Calculated properties

Crystal; Symmetry; Case; Method; Remark; Computed min. direct gap [eV]; observed
CdHgS2; R3m; -; HSE06; -; 1.174; -
HfSnO4; Cmmm; -; PBE0@PBE; -; 4.918; -
W3MoO12; Pmm2; +1.5% uniaxial strain along [010]; HSE06; -; 1.445; -
Zn2SeTe; P-4m2; -; HSEsol; -; 1.866; ZnSe0.5Te0.5 (alloy, F-43m): band gap = 2.12 eV
W2MoSi6; C222; -2% biaxial strain in the (010) plane; HSE03; doubtful: the gap is so narrow that the bands may be crossed or inverted; 0.675; -
Ga5Al3As2Sb6; Pm; under uniaxial strain of +2.4% in the [010] direction, other dimensions fixed; PBE; doubtful: the gap is so narrow that the bands may be crossed or inverted; 0.099; -
antifluorite Li2Te; -; uniaxially strained by -3% along [001]; PBE; -; 3.240; -
LaSi2TaO8; I-4m2; -; PBE; -; 3.099; -
GeSi3; R3m; -2.4% isotropic strain within the (0001) plane; GW (G₀W₀@PBE); -; 2.086; -
rutile SnO2; P42/mnm; -; LDA; -; 0.948; band gap = 3.7 eV (rutile, 0 K)
cubic perovskite YAlO3; Pm-3m; at 2.5 GPa; HSE06; -; 5.106; -
HfTiO4; P-421m; +2.4% biaxial strain in the (001) plane, other dimensions held; PBE; -; 2.474; -
MoSeTe; -; two-dimensional structure; HSE06; -; 1.635; -
HfZrO4; P-4m2; -; GW (G₀W₀@PBE); -; 6.026; -
WMo3S8; Pmm2; under biaxial strain of +3% in the (010) plane, other dimensions fixed; HSE06@PBE; -; 1.725; -
Pb2SnTiO6; P4mm; +2% isotropic strain within the (001) plane; PBEsol; -; 2.229; -
HfSi2O6; C222; -; LDA; -; 5.031; -
Ga3AlAs4; Pmm2; +1% isotropic strain within the (100) plane; HSE06@PBE; -; 1.392; Ga0.75Al0.25As (alloy, F-43m): band gap = 1.81 eV (film, 300 K, direct, reflectivity)
SiGe; I-4m2; -; GFN1-xTB (tight binding); -; 0.406; -
AlB5N4P2; Cm; -; GFN1-xTB (tight binding); doubtful: it relaxed to a cell whose proportions differ from the given one's by over 8%; 0.283; -
GaAl2As3; Imm2; under uniaxial strain of -3.6% in the [100] direction, other dimensions fixed; PBEsol; -; 1.367; -
Mg2PI; P3m1; at the lattice parameters of Mg2PBr; HSE06; -; 3.604; -
ScInY2O6; R3; -; PBE; -; 4.084; -
YGaO3; P3m1; -; r2SCAN; -; 1.651; -